First-principles data

diamond cubic Si (space group Fd-3m), Fe on Si's site, charge +1, spin 3/2, about Cs symmetry, nucleus: Si with 4 Si at 2.36 to 2.37 Å, 5.98 Å from the atom with the most spin, mean of 2 alike by DFT-HSE06 (remark: not fully relaxed; may be spin-contaminated; not a gapped ground state in this method; sensitive to the k-mesh; the isotropic part lacks core polarization) → A_iso(²⁹Si) 2.73 MHz, silicon-29 dipolar hyperfine coupling constant (A∥ − A_iso)/2 0.93 MHz